Computed values

* tetragonal PbTiO₃ (space group P4mm, tetragonal), neutral Pb monovacancy, 30-site supercell, all Δμ = 0 relative to the elemental phases: DFT (PBEsol) formation enthalpy 4.13 eV
* Ca₄TeSe₃ (space group Pm-3m, cubic): DFT (PBEsol) atomic volume 26.9 Å³ per atom
* SnZnTe₂ (space group R3m, rhombohedral), 2D sheet, 1-layer: MACE-MPA-0+D3(BJ) (machine-learned potential) energy of cleavage 0.37 J m⁻²
* PbCd₄Se₅ (100) surface (space group Imm2, orthorhombic), 4.4 Å thick layer: DFT (PBE) CBM depth below vacuum 3.56 eV